formula, case, theory, Cr-O bond length (avg.) [Å], shortest intermolecular oxygen–hydrogen contact distance [Å], smallest intermolecular H–H separation [Å], shortest intermolecular carbon–hydrogen contact distance [Å], shortest intermolecular chromium–carbon contact distance [Å]
solid Cr(C5H7O3)3 (C5H7O3 has SMILES COC(=O)C=C(C)[O-]), "molecular crystal, space group P-1, 2 formula units per primitive cell, hypothetical packing copied from the Al analogue", rev-vdW-DF2, 1.962, 2.36, 2.22, 2.86, 4.38